Simulation summary

| Crystal | Symmetry | System | Functional | Remark | Result |
|---|---|---|---|---|---|
| BeHgZnTe3 | Cm | - | LAK | doubtful: it includes the strain energy of another functional's geometry | formation energy -0.3 eV per atom |
| GeSSe | P2/m | sheet, 2 layers | PBE+D3(BJ) | - | mean distance to the nearest neighbour 2.473 Å; height between the outermost atoms 8.958 Å; mean spacing of the layers 5.876 Å |